Simulation summary

[r²SCAN+U+rVV10] CaMn5I12 (C2/m): nearest neighbours (Mn–I) = 2.92 Å, nearest neighbours (Ca–I) = 3.08 Å
[r2SCAN meta-GGA] Ti3NbIr (P-1): volume = 16.2 Å³ per atom